Calculated properties

PBE run on 2H-aluminium nitride finished: calculated band gap Eg = 4.29 eV; vs experiment: band gap 6.1 eV
AM05 run on YSeH [P-6m2], +2.4% uniaxial strain along [11-20], other dimensions held finished: calculated band gap Eg = 1.31 eV
HSE06@PBE run on KO3Br [R3m], +3.6% biaxial strain in the (0001) plane, other dimensions held (remark: doubtful: the step to a band edge, which was taken from another method's bands, may not hold here) finished: calculated band gap Eg = 5.52 eV
PBEsol run on pyrite-type MgSe₂ [Pa-3] finished: calculated band gap Eg = 1.61 eV
HSE06 run on AuYO₂ [P6₃/mmc] finished: calculated band gap Eg = 3.65 eV
GW (G0W0@PBEsol) run on rock-salt MgSe [Fm-3m], +3% uniaxial strain along [110], other dimensions held finished: calculated band gap Eg = 2.58 eV; vs experiment: unstrained MgSe (zincblende, F-43m): band gap 4.0 eV
HSE06 run on ordered Cd₀.₇₅Hg₀.₂₅S [P-43m] finished: calculated band gap Eg = 1.73 eV
HSE06@PBE run on calcite-type GaBO3 [R-3c] finished: calculated band gap Eg = 6.04 eV
PBE0@PBE run on antifluorite lithium sulphide, -3% [111] uniaxial strain finished: calculated band gap Eg = 4.88 eV
r2SCAN run on CuAl5 [P2/m], on the lattice of AgAl5 finished: calculated band gap Eg = 0.00 eV
HSE06@PBE run on 3R-silver indium oxide, external pressure of 8 GPa finished: calculated band gap Eg = 1.68 eV; vs experiment: AgInO2 (α, delafossite, R-3m) at ambient pressure: band gap 1.92 eV
GLLB-SC run on zinc-blende boron monoarsenide, +3.6% [111] uniaxial strain finished: calculated band gap Eg = 1.57 eV; vs experiment: unstrained BAs (zincblende, F-43m): band gap 1.82 eV
PBEsol run on lanthanum oxide fluoride [R-3m], with the lattice vectors of YOF finished: calculated band gap Eg = 4.33 eV
PBEsol run on rock-salt SnAs [Fm-3m], -1% uniaxial strain along [001] finished: calculated band gap Eg = 0.00 eV
HSE06@PBE run on wurtzite zinc(II) oxide, +2% [0001] uniaxial strain finished: calculated band gap Eg = 2.52 eV; vs experiment: unstrained ZnO (P63mc): band gap 3.4 eV (0 K)
PBE run on ordered ZnSe₀.₅Te₀.₅ [P-4m2], biaxial ε∥ = -3.6%, (001) plane finished: calculated band gap Eg = 0.85 eV; vs experiment: unstrained ZnSe0.5Te0.5 (alloy, F-43m): band gap 2.12 eV